First-principles data

Task: estimate the detailed balance with unit sticking on RPBE//rev-vdW-DF2 result for AlCp adsorbed on Al/Sc-terminated Al3Sc(111) (remark: the same calculation in rev-vdW-DF2 missed its lab check on binding energies).
Answer: log10 k$_{des}$ (s⁻¹) at 200 °C 3.5, log10 k$_{des}$ (s⁻¹) at 300 °C 5.6 and log10 k$_{des}$ (s⁻¹) at 400 °C 7.0

Q: What does detailed balance with unit sticking on r2SCAN+rVV10//rev-vdW-DF2 give for SiCl$_2$(ads) on Ru(0001) (remark: the same calculation in rev-vdW-DF2 missed its lab check on binding energies)?
A: The log10 k$_{des}$ (s⁻¹) at 200 °C is -23.8, the log10 k$_{des}$ (s⁻¹) at 300 °C is -16.7 and the log10 k$_{des}$ (s⁻¹) at 400 °C is -11.8.

Task: estimate the detailed balance with unit sticking on r2SCAN+rVV10//rev-vdW-DF2 result for Al(CH$_3$CH(CH$_2$)CH$_3$)2Cp/CoAl(110) (Al/Co termination) (remark: the same calculation in rev-vdW-DF2 missed its lab check on binding energies; the slab's lower magnetic state isn't used).
Answer: log10 k$_{des}$ (s⁻¹) at 200 °C -17.0, log10 k$_{des}$ (s⁻¹) at 300 °C -10.4 and log10 k$_{des}$ (s⁻¹) at 400 °C -5.8

Q: What does detailed balance with unit sticking on rev-vdW-DF2 give for SiCl$_2$(ads) on Mo(110) (remark: this method missed its lab check on binding energies)?
A: The log10 k$_{des}$ (s⁻¹) at 200 °C is -15.0, the log10 k$_{des}$ (s⁻¹) at 300 °C is -9.5 and the log10 k$_{des}$ (s⁻¹) at 400 °C is -5.6.

Task: estimate the detailed balance with unit sticking on r2SCAN+rVV10//rev-vdW-DF2 result for SiF$_3$N(CH$_3$)$_2$ on the Ni/Si-terminated (111) surface of NiSi (remark: the same calculation in rev-vdW-DF2 missed its lab check on binding energies).
Answer: log10 k$_{des}$ (s⁻¹) at 200 °C 9.5, log10 k$_{des}$ (s⁻¹) at 300 °C 10.9 and log10 k$_{des}$ (s⁻¹) at 400 °C 11.9

Task: estimate the detailed balance with unit sticking on optB88-vdW//rev-vdW-DF2 result for ZnCl$_2$(ads) on Cu(111) (remark: the same calculation in rev-vdW-DF2 missed its lab check on binding energies; some starts fell apart, so it may be short-lived).
Answer: log10 k$_{des}$ (s⁻¹) at 200 °C 1.5, log10 k$_{des}$ (s⁻¹) at 300 °C 3.9 and log10 k$_{des}$ (s⁻¹) at 400 °C 5.5

Q: What does detailed balance with unit sticking on rev-vdW-DF2 give for cyclo-CH(SiI$_3$)CHCHCHCH adsorbed on the Co/Si-terminated CoSi(100) surface (remark: this method missed its lab check on binding energies)?
A: The log10 k$_{des}$ (s⁻¹) at 200 °C is -4.7, the log10 k$_{des}$ (s⁻¹) at 300 °C is -0.5 and the log10 k$_{des}$ (s⁻¹) at 400 °C is 2.4.

Task: estimate the detailed balance with unit sticking on rev-vdW-DF2 result for the cyclic adsorbate cyclo[CH(CH$_3$)CH$_2$CH$_2$CH$_2$CH$_2$] on a Rh(111) slab (remark: this method missed its lab check on binding energies).
Answer: log10 k$_{des}$ (s⁻¹) at 200 °C 8.3, log10 k$_{des}$ (s⁻¹) at 300 °C 9.8 and log10 k$_{des}$ (s⁻¹) at 400 °C 10.7